First-principles data

transition-state theory on HSE06-D3(BJ)//r2SCAN+rVV10 with a ωB97M-V cluster correction predicts that the etch step (*Ge)SiH2F + HCl(g) → *GeH + SiH2ClF(g) (HCl breaking the last Si-Ge back bond) on Ge(111), with one H on each top Ge atom (1.25 nm² cell) (remark: r2SCAN+rVV10 missed its lab check on barriers) has a base-10 logarithm of the reaction rate in s⁻¹ per unoccupied site, starting from the gaseous reactant at 1 Torr and 25 °C of -17.5, a base-10 logarithm of the reaction rate in s⁻¹ per unoccupied site, starting from the gaseous reactant at 1 Torr and 250 °C of -9.0, a base-10 logarithm of the reaction rate in s⁻¹ per unoccupied site, starting from the gaseous reactant at 1 Torr and 600 °C of -4.4, a log10 of the rate constant in s⁻¹ for reaction from the adsorbed state at 25 °C of -11.7 and a log10 of the rate constant in s⁻¹ for reaction from the adsorbed state at 250 °C of -1.9.
HSE gives Fe on La's site in hexagonal La2O3 (P-3m1) a r_min(Fe–O), charge state q = +3 of 1.89 Å, a distance of the Fe atom from the lattice site, charge +3 of 0.61 Å, a r_min(Fe–O), charge state q = +2 of 1.89 Å, a distance of the Fe atom from the lattice site, charge +2 of 0.61 Å, a r_min(Fe–O), charge state q = 0 of 1.90 Å and a distance of the Fe atom from the lattice site, charge 0 of 0.76 Å.
ωB97M-V/SMD//B3LYP-D4 predicts that the second transition state in the aqueous cleavage of the Si-N bond of SiF3-NHSi(CH3)3 (a cluster model of SiCN) by H3PO4 (3 further explicit waters, etchant at 1 mol/L, associative path; at this point: H transfer) has a Si(central)–N(leaving) Wiberg index of 0.68, a charge of the central Si in Knizia's intrinsic atomic orbital scheme of 1.97 e and an IAO atomic charge on the departing N atom of -1.09 e.
harmonic transition-state theory on rev-vdW-DF2 gives the reaction AlH2(EtCp)* → AlH(EtCp)* + H* on Al/Ru-terminated RuAl(110) (remark: this method missed its lab check on barriers; an adsorbate's ring lies on the surface, and has nearly left its metal) a log10 of the forward rate constant in s⁻¹ at 200 °C of 12.4, a log10 of the forward rate constant in s⁻¹ at 300 °C of 12.6 and a log10 of the forward rate constant in s⁻¹ at 400 °C of 12.7.
PBEsol on r2SCAN geometries predicts that Mn impurity in Ta (P4₂/mnm) (remark: the same calculation in r2SCAN missed its lab check) has an equilibrium interstitial diffusion activation energy Q, measured from its lowest-energy site of 3.01 eV.
PBEsol on r2SCAN geometries predicts that O on N's site (4.2 Å into the electrode from the electrode's outer plane; nearest its centre are O at 0.0 Å, Ti at 2.2 Å and Ti at 2.2 Å) in a stack of TiN(001)/a-Al₂O₃/TiN(001) stack (remark: atoms' shifts narrowly missed their lab check; one small model of the interface; the stack has a lower, rebuilt form) has a defect-induced ΔEB(Ti 2p) (initial state, averaged over 6 atoms 2.2 Å from the defect center) of 0.02 eV and a defect-induced ΔEB(N 1s) (initial state, averaged over 10 atoms 3.0 Å from the defect center) of 0.05 eV.
HISS predicts that N interstitial near the SiO₂/Si₃N₄ interface (amorphous SiO₂ layer, 1.2 Å away from interface 1, bonded to 1 nitrogen when the charge is +3 and to 3 silicon when it is -3, Fermi level at the top of the valence band of amorphous Si₃N₄, with respect to N₂ molecules) (remark: one site in one model; its rebonding leaves an atom further out short of a bond; not converged with the cell's size; not checked against measurements) has a ΔHf (q = +3) of 1.62 eV and a ΔHf (q = +2) of 0.97 eV.
PBEsol on rescaled r2SCAN geometries gives a freestanding 1.69-nm-thick (111)-oriented thin film of HfN (Fm3̄m) (13-layer slab, Hf-terminated on both sides) (remark: functionals differ widely on its moments) a max. site magnetic moment of 0.00 Bohr magnetons.
r2SCAN+rVV10 predicts that polar orthorhombic (Pca21) Hf0.25Zr0.75O2 with Ga on 6.25% of the cation sites and compensating vacancies on 1.56% of the O sites (stress-free, one quasi-random Zr23Hf7Ga2O63 cell) has a V per cation of 33.55 Å3 and an average anion off-centring along the polar direction, relative to the fluorite sites of 0.240 Å.
RPBE on r2SCAN geometries gives an Au substitutional on Mo (Au(Mo)) in Mo₃Si (Pm3̄n) (remark: not checked against measurements) a defect formation energy of dissolved Au, chemical potentials fixed by bulk Au and bulk Mo of 2.74 eV.
r2SCAN+rVV10 predicts that 1,1,1,5,5,5-hexafluoro-2,4-pentanedione (enol tautomer) adsorbed on bare In₀.₅Ga₀.₅As(110) (adsorbed without dissociation, 0.69/nm²) (remark: the alloy is an ordered stand-in) has a slab deformation energy of 0.67 eV, an energy cost of distorting the adsorbate from its free geometry to its adsorbed geometry of 1.81 eV, an interaction energy between the deformed adsorbate and the deformed surface of -3.61 eV and an E_ads,nl (nonlocal dispersion part of the adsorption energy) of -0.56 eV.
TASK on r2SCAN geometries predicts that hexagonal ZnO (P63mc) in which Ti substitutes for 1.39% of the Zn (dopant concentration 5.9×10²⁰ cm⁻³) (periodic dopants in charge state q = 0, undoped lattice parameters from r2SCAN, w/o SOC) (remark: not checked against measurements) has a theoretical energy gap of the pure host crystal of 2.066 eV.
DD-RSH-CAM predicts that interstitial Zn (Znᵢ) in ordered Ga₀.₇₅Al₀.₂₅P (P4̄3m) (ordered alloy) (remark: a further charge may be stable; a lower state may be missing; the guest may have taken a host atom's site; this method missed its lab check) has a q_min (lowest stable charge state) of 0.00 e.
r²SCAN predicts that a Si dangling bond (backed by two O and one Si) with B in place of the Si near the interface of SiO2 on Si(111) (1.4 Å into the amorphous SiO2 from interface 1) (remark: one site in one model; not checked against measurements) has a passivation reaction energy (negative if exothermic) exchanging atoms with α-rhombohedral B and Si (Fermi level at mid-gap of Si) of -0.60 eV.
HISS predicts that oxygen vacancy near the a-Y₂O₃/a-SiO₂ interface (distance to interface 1 = 3.7 Å, in a-Y₂O₃, Y coordination number 3) (remark: one site in one model; a lower structure may be missing; the same calculation in HSE06 missed its lab check) has a U_eff (q = +1) of 0.33 eV.
optB88-vdW//rev-vdW-DF2 predicts that the reaction MoCp2* → Mo(cyclo[CCHCHCHCH])(Cp)* + H* on Mo(111) (remark: this method puts whole depositions too far uphill; an adsorbate's ring lies on the surface, and has nearly left its metal) has a reaction energy for separately adsorbed reactants and products of -0.37 eV.
LC-ωPBE-D3(BJ)/SMD//B3LYP-D4 predicts that the aqueous cleavage of the Sn-O bond of Sn(OH)3-OSn(OH)3 (a cluster model of SnO2) by acid hydrolysis with H3O⁺ (2 further explicit waters, etchant at 1 mol/L, hydrolysis) (remark: this method missed its lab check; in ωB97M-V/SMD it lies below a neighboring minimum, so is no barrier from that side; includes the metal's uptake of water; the metal may hold too few waters; forms with a further bridge, which can be much lower, were left out) has a ΔG‡ (Sn–O cleavage, 25 °C, vs. separated reactants) of -33.7 kJ/mol.
ωB97M-V//ωB97X-D3(BJ) gives the gas-phase ligand exchange Mo(N(CH3)2)4 + AlH3 → MoH(N(CH3)2)3 + AlH2(N(CH3)2) (remark: not checked against measurements) a H(products) − H(reactants) at 298 K of -20.1 kJ/mol, a Gibbs free energy change for the reaction at 100 °C and 1 bar of -41.7 kJ/mol, a Gibbs free energy change for the reaction at 200 °C and 1 bar of -48.0 kJ/mol, a Gibbs free energy change for the reaction at 300 °C and 1 bar of -54.3 kJ/mol and a Gibbs free energy change for the reaction at 400 °C and 1 bar of -60.7 kJ/mol.
RPBE//r2SCAN+rVV10 gives the reaction O-H* + Cr(acac)3 → O-Cr(acac)2* + Hacac (first ligand exchange) on α-cristobalite SiO2(101) with 4.9 single silanols per nm² (1.63 nm² cell) (remark: not checked against measurements) a desorption energy of the volatile product of -0.01 eV.
r²SCAN gives a Si vacancy near the SiO₂ interface with fully relaxed (001)-oriented Si₀.₅Ge₀.₅ (distance into Si₀.₅Ge₀.₅ from interface 2: 4.9 Å, first coordination shell of 2 Ge and 2 Si) (remark: one site in one model; one charge is only metastable; not converged with the cell's size; the same calculation in HSE06 missed its lab check) a thermodynamic charge transition level ε(+1/0) referenced to the Si₀.₅Ge₀.₅ valence band maximum of -0.32 eV.
optB86b-vdW gives a bilayer of GaSe-type GaInSe2 (Se-Ga-In-Se from the bottom) in AbbA BccB stacking (stacking notation starts at the bottom, capitals mark anions) (remark: not checked against measurements) an electrostatic potential jump from the vacuum below to the vacuum above of -421.7 mV, a rigid-layer shear (C) mode frequency of 13.4 cm-1 and an interlayer breathing frequency ωLB in the rigid-layer model of 23.8 cm-1.
r2SCAN on PBEsol geometries predicts that randomly placed interstitial C atoms in NiSi (Pnma) (6.2 per 100 lattice sites, begun on the site that a DFT search chose) (remark: the interstitials may not be on their most stable site; a cell changed shape, which a film might not allow; not fully relaxed) has a per-interstitial energy change for a start instead from the site picked by a machine-learned interatomic potential of 0.04 eV.
HSE06 on r2SCAN geometries gives a Zn atom (neighbours O at 1.87, 1.94 and 1.95 Å; nearest metal Zn at 2.79 Å; 2.41 Å from the defect) at an O vacancy (charge +2; the missing O was bonded to 4 Zn; nearest metals Zn at 2.1 Å, Zn at 2.4 Å, Zn at 2.5 Å, Zn at 2.5 Å and Zn at 3.0 Å) in amorphous oxide of Ga and Zn in the atomic ratio 1:5 (remark: such values missed their lab check; a learned potential made the glass) a zinc-67 quadrupolar coupling C_Q of 49.7 MHz and an EFG tensor asymmetry of 0.54.
transition-state theory with Eckart tunneling on PW6B95-D3(BJ)//ωB97X-D3(BJ) predicts that the gas-phase ligand exchange InH2F + SiH4 → InH3 + SiH3F (remark: not checked against measurements; overstated, as the saddle lies below the reactants) has a log10 of the high-pressure-limit rate constant (cm³ molecule⁻¹ s⁻¹) at 100 °C of -13.4, a log10 of the high-pressure-limit rate constant (cm³ molecule⁻¹ s⁻¹) at 200 °C of -13.2, a log10 of the high-pressure-limit rate constant (cm³ molecule⁻¹ s⁻¹) at 300 °C of -13.1 and a log10 of the high-pressure-limit rate constant (cm³ molecule⁻¹ s⁻¹) at 400 °C of -12.9.